{"formula": "gas-phase dissociative ionization e⁻ + GePhCl3 → GeCl3 + Ph⁺ + 2 e⁻", "xc": "PBE0-D3(BJ)//ωB97X-D3(BJ)", "remark": "not checked against measurements", "thermochemical threshold energy at 0 K [eV]": 11.86}